Computed values

Within r²SCAN, CaCdMg2Se4 [Cm] is found to have an electron band mass of 0.22 m₀.
Ca2ZrTiO6 [I4/m] was studied in GGA-PBEsol (remark: doubtful), where its electron band mass equals 0.92 m₀.